Calculated properties

- NaGaSeTe [R3m]: rev-vdW-DF2 ΔHf -0.13 eV/atom
- trigonal CSi3Sn2 [P3m1]: DFT (PBE) density of states within about 0.2 eV of the Fermi energy 0.233 states/eV per atom
- trigonal Al3AsNP [P3m1], -1.5% uniaxial strain along [0001]: vdW-DF-cx E_strain 1.842 meV per atom, longitudinal stress in uniaxial tension (+) or compression (−) -2.455 GPa
- trigonal HfS4Zr [P-3m1]: PBE+D3(BJ) min. optical phonon freq. at Γ (imag. as negative) 29.58 1/cm, average ε∞ 9.611, zero-frequency electronic refractive index (directional average) 3.100
- monoclinic MoW7 [C2/m], -2.4% biaxial strain in the (001) plane: DFT (PBEsol) V/N 15.2 Å³ per atom
- Hf2Pd [I4/mmm]: DFT (PBE) resistivity–mean free path product in the basal plane 12.38 10⁻¹⁶ Ω m², product of resistivity and electron mean free path along the c direction 12.28 10⁻¹⁶ Ω m²
- monoclinic AsGa3P2 [Cm]: r2SCAN meta-GGA lattice constant a 14.50 Å, b-axis lattice constant 3.893 Å, cell parameter along the c axis 9.304 Å, density 4.550 g/cm³, average nearest-neighbor distance ⟨dNN⟩ 2.374 Å, conventional unit cell angle β 105.9 deg
- alpha-gallium sesquioxide, +3% biaxial strain in the (0001) plane: PET-MAD-S 1.6 (machine-learned potential) E_strain 24.93 meV per atom, ⟨σ∥⟩ (tension positive) 13.29 GPa